{"formula": "monoclinic Ac4N2O3", "sg": "C2/m", "xc": "MACE-MPA-0 (machine-learned potential)", "V/N [Å^3/atom]": 22}
{"formula": "orthorhombic La2AlSi2", "sg": "Immm", "xc": "PBEsol", "V/N [Å^3/atom]": 23}
{"formula": "Cd4SSeTe2", "sg": "R3m", "xc": "Stillinger-Weber (force field)", "V/N [Å^3/atom]": 30}
{"formula": "tetragonal Pb6HgSe7", "sg": "I4/mmm", "xc": "r2SCAN+rVV10", "V/N [Å^3/atom]": 28}